* monoclinic O<sub>6</sub>Pb<sub>2</sub>SbTl (No. 15), 121Sb Mössbauer resonance: DFT-r2SCAN Sb isomer shift relative to InSb 7.59 mm/s, Sb Mössbauer quadrupole coupling constant e²qQ 2.65 mm/s, main component V<sub>zz</sub> of the EFG tensor at Sb -6.05 ×10²¹ V/m², Sb-site field-gradient asymmetry parameter 0.80